Computed values

## non-crystalline In–Ga–Zn oxide with [In]:[Ga]:[Zn] = 3:1:2, O atom (bonded to 4 Zn at 1.94 to 1.99 Å), defect-free, quenched sample 3
LAK on r2SCAN geometries results
remark: such values missed their lab check; a learned potential made the glass; the sign means little, as η is near 1
NQCC C_Q for ¹⁷O: -0.57 MHz